First-principles data

## SF6 on 1 ML H-capped Si(111) (one H atop each top Si), molecular adsorption, coverage 0.87 nm⁻²
RPBE-D3//r2SCAN+rVV10 results
remark: not checked against measurements
adsorption energy (negative if bound): -0.15 eV

## C2H4 on the silicon-terminated (021) surface of C49-phase TiSi2 (lattice parameters a < c < b)
rev-vdW-DF2 results
remark: this method missed its lab check
adsorption energy (negative if bound): -1.18 eV
formation energy (against CH4(g) and H2(g)): 1.17 eV

## CH3I on Ni-terminated δ-Ni2Si(100), axes b < a < c
optB88-vdW//rev-vdW-DF2 results
remark: the same calculation in rev-vdW-DF2 missed its lab check
adsorption energy (negative if bound): -1.11 eV
formation energy (against CH4(g), HI(g) and H2(g)): -0.48 eV

## AlEt3 adsorbed on Ir(111), with a quarter layer of O in fcc hollows (2×2), molecular adsorption, coverage 0.98 nm⁻²
vdW-DF2 results
remark: not checked against measurements; counts from the monomer, though the vapour can be largely dimers; at best metastable, as a reacted form is lower in r2SCAN+rVV10
adsorption energy (negative if bound): -1.52 eV

## CH3NCH2 adsorbed on Si-terminated ZrSi2(021) (axes c < a < b)
optB88-vdW//rev-vdW-DF2 results
remark: the same calculation in rev-vdW-DF2 missed its lab check
adsorption energy (negative if bound): -1.78 eV
formation energy (against CH4(g), NH3(g) and H2(g)): 1.27 eV

## SiMe3(NHSiMe3) adsorbed on fluorinated α-Al2O3(0001), with 15.3 bridging F per nm², molecular adsorption, coverage 0.73 nm⁻²
HSE06-D3//r2SCAN+rVV10 results
remark: not checked against measurements
adsorption energy (negative if bound): -0.63 eV

## benzene adsorbed on fluorinated monoclinic HfO2(-111), with 18.3 F per nm², coverage 0.76 per nm², intact
r2SCAN+rVV10 results
remark: not checked against measurements; the surface is metastable, as it has a lower form
adsorption energy (negative if bound): -0.57 eV

## acetone adsorbed on bare CoSi2(111), ending in a Si-Co-Si trilayer, molecular adsorption, coverage 0.91 nm⁻²
r2SCAN+rVV10 results
remark: not checked against measurements; a bond of the surface opens
adsorption energy (negative if bound): -1.25 eV